With r²SCAN+rVV10, we obtain for Pd(NO3)2·2H2O (P21/c) a Pugh's ratio B/G of 2.27, a longitudinal wave velocity of 3.79 km/s, a shear sound velocity of 1.99 km/s, a Debye velocity of 2.23 km/s, a θ_Debye of 311 K and a minimal lattice thermal conductivity (k_min) of 0.95 W m-1 K-1.
With r²SCAN+rVV10, we obtain for Bi2AuF12 (P-1) a Pugh's ratio B/G of 2.24, a longitudinal wave velocity of 2.26 km/s, a shear sound velocity of 1.20 km/s, a Debye velocity of 1.34 km/s, a θ_Debye of 163 K and a minimal lattice thermal conductivity (k_min) of 0.44 W m-1 K-1.
Calculations on VMnRuGa (F-43m) with r2SCAN yield a mean Bader charge on vanadium atoms of 0.94 e, a mean Bader charge on manganese atoms of 0.21 e, a mean Bader charge on ruthenium atoms of -1.14 e and a mean Bader charge on gallium atoms of -0.01 e.
With r²SCAN+rVV10, we obtain for rhombohedral Br9 Cs3 Er2 (R3̄c, no. 167) a Pugh's ratio B/G of 2.00, a longitudinal wave velocity of 2.38 km/s, a shear sound velocity of 1.30 km/s, a Debye velocity of 1.45 km/s, a θ_Debye of 131 K and a minimal lattice thermal conductivity (k_min) of 0.26 W m-1 K-1.
Calculations on monoclinic As4 Pd7 Y3 (C2/m, no. 12) with r2SCAN yield a Fermi-level DOS projected onto Y 4d orbitals (per eV per Y atom) of 0.41, a Fermi-level DOS projected onto Pd 4d orbitals (per eV per Pd atom) of 0.46, a Fermi-level DOS projected onto As 4s orbitals (per eV per As atom) of 0.026 and a Fermi-level DOS projected onto As 4p orbitals (per eV per As atom) of 0.57.
Calculations on rhombohedral Br6 Cs1 La1 Tl2 (R3, no. 146) with r²SCAN+rVV10 shifted to the HSE06 gap yield an E_onset (direct absorption, α = 1/μm) of 4.93 eV, a calculated absorption threshold measured from the band-gap energy of 0.33 eV, an E_onset (direct absorption, α = 10/μm) of 5.38 eV, an α_dir(589 nm) of 0.00 per μm and an ideal solar cell efficiency η (thickness L = 0.5 μm, direct absorption) of 0.0 %.
Calculations on Y2Ti2Ge2C (I4/mmm) with r2SCAN yield an E_form of -0.96 eV atom⁻¹.
With r2SCAN, we obtain for PtAg6Au5 (Immm) a calculated Eg (with SOC) of 0.00 eV.
Calculations on monoclinic Ba6 I3 Rh1 S2 (C2/m, no. 12) with r²SCAN+rVV10 yield an E_form of -1.69 eV atom⁻¹.
Calculations on BaSr2WN4 (Pbca) with r2SCAN yield a me* of 1.50 mₑ.
Calculations on monoclinic As2 Au1 Ba2 (C2/m, no. 12) with r²SCAN+rVV10 yield a Fermi-level DOS projected onto Ba 5d orbitals (per eV per Ba atom) of 0.027, a Fermi-level DOS projected onto Au 5d orbitals (per eV per Au atom) of 0.013, a Fermi-level DOS projected onto As 4s orbitals (per eV per As atom) of 0.009 and a Fermi-level DOS projected onto As 4p orbitals (per eV per As atom) of 0.041.
With r²SCAN+rVV10, we obtain for orthorhombic Cs1 Pu1 Se3 Zn1 (Cmcm, no. 63) an E_form of -1.52 eV atom⁻¹.
Calculations on rhombohedral Ca1 Cd2 Np1 O6 (R3, no. 146) with r²SCAN shifted to the HSE06 gap yield a n⊥c (λ = 589 nm) of 2.10 and a n (E ∥ c, λ = 589 nm) of 2.06.
Calculations on LaTiPd6 (P4/mmm) with r2SCAN yield a volume of 16.6 Å^3/atom.
Calculations on TiIrSi (Pnma) with r2SCAN yield a mean Bader charge on titanium atoms of 1.51 e, a mean Bader charge on iridium atoms of -2.08 e and a mean Bader charge on silicon atoms of 0.57 e.
Calculations on rhombohedral Cr1 S6 Sc2 Zr1 (R3, no. 146) with r2SCAN yield an elastic constant C11 of 122 GPa, an elastic constant C12 of 66.1 GPa, an elastic constant C13 of 59.0 GPa, an elastic constant C33 of 134 GPa, an elastic constant C44 of 29.1 GPa and an elastic constant C14 of 0.9 GPa.
Calculations on B2 VRu (Pm-3m) with r2SCAN yield a Curie temperature of 456 K, a magnetic ordering temperature in the mean-field approximation of 518 K, a Curie–Weiss θ of 518 K and a total magnon bandwidth W_mag of 681 meV.
With r²SCAN+U, we obtain for trigonal F6 In1 Mn1 Sc1 (P312, no. 149) a magnitude of CQ(Sc) of 6.27 MHz, a highest zero-field quadrupole resonance frequency of the Sc nuclei of 1.34 MHz, an EFG Vzz (In) of -1.05 ×10²¹ V/m², an EFG asymmetry (In) of 0.00, a magnitude of CQ(In) of 19.6 MHz and a highest zero-field quadrupole resonance frequency of the In nuclei of 3.27 MHz.
Calculations on Pd4Pt2Bi (C2/m) with r2SCAN yield an unscreened free-carrier plasma energy ħω_p of 3.81 eV, a minimum principal-axis bare plasma energy ħω_p,min of 3.48 eV, a −Re(ε)/Im(ε) at a wavelength of 633 nm of 0.49, an opaque-surface solar absorptance α_sol of 31 %, a fraction of daylight transmitted by a 10-nm-thick film of 21 % and a hyperbolic bandwidth of 0.00 eV.
Calculations on cubic Cr1 Ni7 (Fm3̄m, no. 225) with r2SCAN yield an imaginary part of the dielectric constant due to interband transitions at 0.5 eV of 102, an imaginary part of the dielectric constant due to interband transitions at 0.75 eV of 60, an imaginary part of the dielectric constant due to interband transitions at 1 eV of 49, an imaginary part of the dielectric constant due to interband transitions at 1.25 eV of 35, an imaginary part of the dielectric constant due to interband transitions at 1.5 eV of 27 and an imaginary part of the dielectric constant due to interband transitions at 2 eV of 19.
Calculations on YVRh2Bi2 (Pmn21) with r2SCAN yield a mean Bader charge on yttrium atoms of 1.65 e, a mean Bader charge on vanadium atoms of 1.16 e, a mean Bader charge on rhodium atoms of -1.13 e and a mean Bader charge on bismuth atoms of -0.27 e.
Calculations on triclinic C₂₀H₁₈N₂O₈ (P1̄, no. 2) with r²SCAN+rVV10 yield an electron effective mass me* at 37° to [101̄] of 4.4 mₑ, an electron effective mass me* at 21° to [101] of 5.6 mₑ and an electron effective mass at 3° from the normal to the ac plane of 10 mₑ.
With r²SCAN+U, we obtain for triclinic La2 Mg1 Mo1 O6 (P1̄, no. 2) an effective mass of holes at 17° to the b-axis of 9.7 mₑ, a hole effective mass at 12 degrees from the direction perpendicular to the ab plane of 15 mₑ and an effective hole mass along a direction 14° from the a axis of 30 mₑ.
Calculations on monoclinic La1 Rb2 Sc1 Se4 (P2/m, no. 10) with r²SCAN + SOC yield a r2SCAN band gap with spin-orbit coupling of 1.91 eV.